Calculated properties

Calculations on GdCoTeO6 [P-31c] with r²SCAN+U yield a paramagnetic Curie temperature θp of -0.29 K.

With r²SCAN, we obtain for Ca2MgIrO6 [C2/m] a paramagnetic Curie temperature θp of -323 K.

Calculations on BaGd2PtO5 [P4/mbm] with r²SCAN yield a paramagnetic Curie temperature θp of -11 K.

Calculations on Pb2MnCl6 [P4_2/mnm] with r²SCAN+U+rVV10 yield a paramagnetic Curie temperature θp of -9.9 K.